antipolar orthorhombic (Pbca) Hf0.75Zr0.25O2 with Si on 3.12% of the cation sites, stress-free, one quasi-random Hf23Zr8SiO64 cell | r²SCAN+rVV10 (remark: not checked against measurements) | energy relative to the polar Pca21 phase -6.7 meV per formula unit